thermal ALD of MoSi2 on Si-terminated tetragonal MoSi2(112) from Mo(C6H6)2, then SiH3Cl, doses: 10 Pa for 2 s then 100 Pa for 10 s, with 5 s purges
functional: a mean-field microkinetic model on optB88-vdW//rev-vdW-DF2 (worse than guessing on published processes)
remark: this model missed its lab check; the model has no sink for the precursor's carbon, so any that stays limits growth; some by-products' volatility is assumed; saturation is unsure, as dense layers rebuild the surface; self-limited growth, with solid SiC favoured
net number of Mo atoms deposited per unit area per cycle at 300 °C: 0.22 atoms/nm²
net number of Si atoms deposited per unit area per cycle at 300 °C: 0.43 atoms/nm²